Computed values

crystal; symmetry; system; theory; result; experiment
CuMg2InSe4; Cm; -; r²SCAN+rVV10; energy of formation -1.0 eV/atom; -
InSb4Te7; P-3m1; -; PBEsol with the coupling to phonons; Sommerfeld coefficient γ 14.94 mJ/(mol K²); -
YTa3O9; P21/m; -; HSE; calculated band gap 4.9 eV; -
geikielite (MgTiO3); R-3; temperature: 300; Boltzmann equation in the hybrid HSE06; "mean lattice thermal conductivity at 300 K by the Boltzmann equation in HSE06 11.13 W/(m K); lattice thermal conductivity in its worst direction at 300 K by the Boltzmann equation in HSE06 10.47 W/(m K); ratio of the best direction's lattice thermal conductivity to the worst's at 300 K by the Boltzmann equation in HSE06 1.09; mean width of the phonons, as a share of their frequency, at 300 K by the Boltzmann equation in HSE06 1.92 %; share of the lattice thermal conductivity that is tunnelling between modes at 300 K by the Boltzmann equation in HSE06 5.22 %"; thermal conductivity = 6.7 W/(m K) (ceramic, 298 K, 1.7% porosity)
CuGeAsS; R3m; -; HSE06 with spin-orbit coupling where it matters, over all directions; mean electron mass 0.11 m_e; -
kesterite Ag2ZnGeS4; I-4; -; r²SCAN+rVV10; energy of formation -0.5 eV/atom; Ag2ZnGeS4 (phase not stated): formation enthalpy = -0.582 eV/atom (298 K)
AgZnGaTe3; I-42d; -; r²SCAN; "shear modulus 20 GPa; Young's modulus 53 GPa"; -
Y4CoGa3; Pmm2; -; r²SCAN; volume 23 Å³/atom; -